Formula & Space group & System & Method & Remark & Result \\
\hline
SiOC(CH₃)(CHC(CH₃)(O))(ads) on Cu(111) & - & - & optB88-vdW//rev-vdW-DF2 & the same calculation in rev-vdW-DF2 missed its lab check; some starts fell apart, so it may be short-lived & formation energy (against CH4(g), H2O(g), SiH4(g) and H2(g)) 4.60 eV \\
near-interface trivalent silicon (two Si back bonds, one O back bond), HfSiO₄ on Si(001) & - & 0.7 Å into the Si from interface 1, the upper (001) face of Si against HfSiO4, total charge 0, reaction: Si• + H2 → Si-H + H & r2SCAN & one path at one site in one model; the released atom ends up bonded, not free; the same calculation in HSE06 missed its lab check & energy of the initial state relative to the neutral dangling bond alone and H2 in the gas 0.13 eV; energy of the transition state relative to the neutral dangling bond alone and H2 in the gas 0.76 eV; reaction energy from separated reactants to separated products 1.10 eV \\
free-standing (101) slab of monoclinic (P21/c) ZrO₂ with 12 cation layers & - & bare & r²SCAN+rVV10 & not checked against measurements & mean cation Bader charge in cation layer 1 (counted from the surface, mean of both faces) 2.57 e; mean cation Bader charge in cation layer 2 (counted from the surface, mean of both faces) 2.66 e; mean cation Bader charge in cation layer 3 (counted from the surface, mean of both faces) 2.67 e; mean cation Bader charge in cation layer 4 (counted from the surface, mean of both faces) 2.67 e; mean cation Bader charge in cation layer 5 (counted from the surface, mean of both faces) 2.67 e; mean cation Bader charge in cation layer 6 (counted from the surface, mean of both faces) 2.67 e \\
loss of C₂H₅* from Zn(C₂H₅)* to leave Zn* on the Mo(110) facet & - & - & rev-vdW-DF2 & this method missed its lab check & activation barrier from the adsorbed reactant 0.20 eV \\
NiSi & Pnma, No. 62 & freestanding 0.77 nm (100) film, 12 atomic layers, both faces Si-terminated and cut 0.87 Å above the next Ni layer, with 5.4 N atoms/nm² adsorbed in an ordered layer on the top face, 300 K, current along [001] & r2SCAN & not checked against measurements; partly reconstructed from the ideal cut & ballistic conductance per width 2.31 G₀/nm; ballistic conductance per cross-sectional area 0.233 ×10¹⁵ S/m²; ratio to the bulk's ballistic conductance per area 0.463; ratio to the bulk's conductivity (at the same constant relaxation time) 0.228; ratio to the clean film's ballistic conductance (along the same crystal direction) 0.582 \\
a-Si₃N₄ with 4.3 NH₂/nm² and 4.3 NH/nm² & - & reacted RuCpEt(CO)2 (inserted into a surface Si-N bond), coverage 0.86 per nm² & r²SCAN on r²SCAN+rVV10 geometries & one small patch, and a learned potential made the glass; the surface is metastable, as it has a lower form; other products may be lower & shift of the vacuum level by the adsorbate (relative to the adsorbate-free surface) 0.73 eV \\
amorphous oxide of In and Zn in the atomic ratio 1:5 & - & Zn atom (bonded to 4 O; 3.06 Å from the defect) at an O vacancy holding two H (charge +2; as one H on metal and a hydroxyl; the missing O was bonded to 1 In and 3 Zn; nearest metals Zn at 1.9 Å, Zn at 2.2 Å, In at 2.3 Å, Zn at 2.8 Å and Zn at 3.1 Å) & HSE06 on r²SCAN geometries & such values missed their lab check; a learned potential made the glass & quadrupole coupling C_Q of ⁶⁷Zn 18.9 MHz \\
reaction RhCl(CO)2* + Si* → Rh(CO)2* + SiCl* on Si-terminated MnP-type RhSi(011) (axes b < a < c) & - & - & RPBE//rev-vdW-DF2 & - & activation barrier from the separately adsorbed reactants 0.52 eV \\
gaseous C5F12⁻ & - & doublet, much stretched, anion of: perfluoropentane & ωB97X-D3(BJ) & - & lowest Hirshfeld spin population on one C atom 0.00; highest Hirshfeld spin population on one C atom 0.45 \\
clean CoSi₂(111) surface with Si–Co–Si trilayer termination & - & surface Si atom (bonded to 3 Co and 3 Si, and to Br of the adsorbate; 0.1 Å below the adsorbate-free surface's top heavy atom) beside adsorbed atomic Br, coverage 0.91 per nm² & r²SCAN ΔSCF on r²SCAN+rVV10 geometries & its lab check passed, but had no case like this & core-level Si 2p3/2 binding energy (from the Fermi level, calibrated to one measured line) 99.40 eV; core-level Si 2p3/2 binding-energy shift (relative to the substrate's own line) 0.01 eV; initial-state part of the Si 2p3/2 shift (relative to the substrate's own line) 0.16 eV; final-state (screening) part of the Si 2p3/2 shift (relative to the substrate's own line) -0.15 eV \\
clean RuAl(110) & - & C atom (bonded to 3 H and C) of intact adsorbed acetic acid, coverage 1.00 per nm² & PBEsol ΔSCF on r²SCAN+rVV10 geometries & not checked against measurements & core-level C 1s binding-energy shift (relative to C bonded to 3 H and C in gaseous AcOH, after adding the adsorbate-free surface's work function) -1.70 eV \\
bare C54-TiSi2(001) & - & C atom (bonded to 3 H and S) of intact adsorbed MeSH, coverage 0.64 per nm² & RPBE ΔSCF on r²SCAN+rVV10 geometries & its lab check passed, but had no case like this; the thin slab distorts; the surface is metastable, as it has a lower form & core-level C 1s binding energy (from the Fermi level, calibrated to one measured line) 285.60 eV \\
Si0.5Ge0.5(100), with OH on each dimer's Si and H on its Ge, on alternate sides of the row, after replacing 0.8 OH per nm² by F & - & 1.23 nm² cell & r²SCAN+rVV10 & one random arrangement of the alloy; this method missed its lab check on level shifts & highest occupied level of the slab's upper half (relative to vacuum) -4.90 eV; lowest unoccupied level of the slab's upper half (relative to vacuum) -3.58 eV \\
amorphous multicomponent oxide with In, Ga and Zn cations in a mole ratio of 3:1:1 & - & Ga atom (bonded to 4 O at 1.79 to 1.90 Å) (the higher in coupling of 2 such), defect-free, quenched sample 4 & HSE06 on r²SCAN geometries & such values missed their lab check; a learned potential made the glass & quadrupole coupling C_Q of ⁷¹Ga 20.0 MHz \\
zinc-blende GaP & F-43m & vacancy of P, charge -2, spin 1/2, about C2 symmetry, nucleus: P with 4 Ga at 2.36 to 2.58 Å, 4.01 Å from the atom with the most spin, mean of 2 alike & PBEsol on HSE06 geometries & this charge is never the stable one; rough, as it's sensitive to the k-mesh; the isotropic part lacks core polarization; in a test radical the isotropic part was over 25% off the all-electron value & isotropic ³¹P hyperfine coupling a 65.5 MHz; axial ³¹P hyperfine coupling b (A∥ = a + 2b) 3.75 MHz \\
gas-phase reaction MoOCl4 + SiH3OH → MoO(OSiH3)Cl3 + HCl & - & second reactant: a molecular model of a lone silanol, in its smallest model; surface modeled: silica & ωB97X-D3(BJ) & - & Mo-O distance (new bond in the first product) 1.83 Å; Mo-O Mayer bond order (new bond in the first product) 1.05; Hirshfeld charge on the Mo in the first product 0.88 e; H-Cl distance (new bond in the second product) 1.28 Å; H-Cl Mayer bond order (new bond in the second product) 0.99 \\
the reaction AlCl* + H* → Al* + HCl* on Rh(111) & - & - & RPBE//rev-vdW-DF2 & the top lies below the separated reactants or products & activation barrier from the separately adsorbed reactants 2.30 eV \\
loss of one B atom from adsorbed BNB to the Ru(101̄5) surface, leaving BN* and B* & - & - & rev-vdW-DF2 & this method missed its lab check & activation barrier from the adsorbed reactant 1.20 eV \\
fluorinated bixbyite In2O3(111), with 3.4 F per nm² & - & reaction In(Me2amd)2* + F* + H(Me2amd)(g) → In(Me2amd)3* + HF(g) (Me2amd = N,N'-dimethylacetamidinate) at a top In atom (originally bonded to 3 O and 3 F), 1.78 nm² cell & HSE06-D3(BJ)//r²SCAN+rVV10 & not checked against measurements; a state may be metastable & reaction energy of the ligand's uptake 1.71 eV \\
4H-SiC & - & B–B defect pair (B_Si–B_Si), 4H polytype, charge -1, spin 1/2, on the hexagonal site of Si and the hexagonal site of Si, about C1 symmetry, nucleus: C with 4 Si at 1.88 to 1.89 Å, 2.95 Å from the atom with the most spin & DD-PBE0 on HSE06 geometries & - & isotropic ¹³C hyperfine coupling a 11.5 MHz; axial ¹³C hyperfine coupling b (A∥ = a + 2b) 3.64 MHz; net spin on the atom (in its Voronoi cell) 0.033 electrons \\
single B_Al defect in the first atomic layer of CoAl(110) (Al/Co termination) & - & - & rev-vdW-DF2 & - & height of B above the clean surface's top atoms -0.52 Å; displacement of B from the lattice site 0.52 Å; distance from B to the nearest Co 2.12 Å; Bader charge of B -0.35 e; largest displacement of a host atom 0.25 Å \\
α-quartz SiO₂ & P3₂21, No. 154 & N–H defect pair (N_O–Hᵢ), charge +1, spin 1/2, about C1 symmetry, nucleus: Si with 3 O at 1.58 to 1.59 Å and 1 N at 1.80 Å, 1.8 Å from the atom with the most spin, mean of 2 alike & PBEsol on HSE06 geometries & - & net spin on the atom (in its Voronoi cell) -0.006 electrons \\
gas-phase ligand exchange via proton transfer WCl₅ + (CH₃)₃CNH₂ → W((CH₃)₃CNH)Cl₄ + HCl & - & - & ωB97X-D3(BJ) & - & W-Cl distance (reacting bond in the first reactant) 2.30 Å; W-Cl Mayer bond order (reacting bond in the first reactant) 1.10; Hirshfeld charge on the W in the first reactant 0.51 e; H-N distance (reacting bond in the second reactant) 1.02 Å; H-N Mayer bond order (reacting bond in the second reactant) 0.99 \\
AlN & - & vacant N site (Va_N), charge +2, spin 1/2, about C3v symmetry, nucleus: N with 4 Al at 1.84 to 1.91 Å, 1.84 Å from the atom with the most spin, mean of 3 alike & r²SCAN on HSE06 geometries & - & quadrupole coupling eQVzz/h of ¹⁴N 0.48 MHz; net spin on the atom (in its Voronoi cell) 0.033 electrons \\